DFT results

Task: estimate the DFT-r2SCAN result for Ca2Au2InGa3 [Cm].
Answer: ωp 4.54 eV, root-mean-square Fermi velocity 7.72 ×10⁵ m/s, ρ0λ product 19.7 ×10⁻¹⁶ Ω m², lowest free-carrier plasma energy 3.88 eV, Drude plasma energy (maximum over directions) 5.22 eV and product of resistivity and electron mean free path along the most favourable axis 14.8 ×10⁻¹⁶ Ω m²

Task: estimate the DFT-r2SCAN result for Sr4In3Ga [Pmm2].
Answer: ωp 3.36 eV, root-mean-square Fermi velocity 5.45 ×10⁵ m/s, ρ0λ product 25.9 ×10⁻¹⁶ Ω m², lowest free-carrier plasma energy 1.20 eV, Drude plasma energy (maximum over directions) 5.31 eV and product of resistivity and electron mean free path along the most favourable axis 11.4 ×10⁻¹⁶ Ω m²